DFT results

r²SCAN run on Li2Fe2Ru2O9 (lithium iron ruthenium oxide) [#60], (110) surface plane finished: surface energy per unit area = 1.07 J/m²
r²SCAN run on Hf3PtC2 (hafnium platinum carbide) [#194] finished: G = 112 GPa, modulus of elasticity in tension = 286 GPa
r2SCAN+rVV10 run on GeV2O7 [#167] finished: V/N = 14.9 Å³ per atom
AFQMC on cohesion (with the RPA's size correction) run on Be2O(CN2) [#115] finished: auxiliary-field QMC cohesive energy E_coh = 5.80 eV per atom, fraction of the cohesive energy due to electron correlation = 32 %
r2SCAN+rVV10 run on InGaS (indium gallium sulfide) [#14] finished: crystallographic density Dx = 5.12 g/cm³, decomposition energy (negative if stable) = 13 meV per atom, cohesive energy = 3.42 eV per atom, total DOS at the Fermi energy = 0.12 per eV per atom
r2SCAN+rVV10 run on intermetallic Mg3Hf [#221], no spin finished: formation energy from the elements = 0.17 eV per atom
r2SCAN+rVV10 run on Ga3Se4 (gallium selenide) [#9] finished: crystallographic density Dx = 4.97 g/cm³, decomposition energy (negative if stable) = 61 meV per atom, cohesive energy = 3.47 eV per atom
r²SCAN run on Tc2ZnSi3 [C2/c] finished: formation energy from the elements = -0.47 eV per atom
r²SCAN run on Y3WN5 (yttrium tungsten nitride) [#11] finished: formation energy from the elements = -1.54 eV per atom
r²SCAN run on cubic spinel Zn2GeO4 [Fd-3m], no spin finished: crystallographic density Dx = 6.15 g/cm³, cohesive energy = 4.31 eV per atom [experiment: Zn2GeO4 (R-3): density 4.823 g/cm³]
r²SCAN run on GdAlO3 (gadolinium aluminate) [#167] finished: magnetic moment per atom = 0.00 μB per atom
r²SCAN run on RbAgF4 (rubidium silver fluoride) [#140] finished: V/N = 18.3 Å³ per atom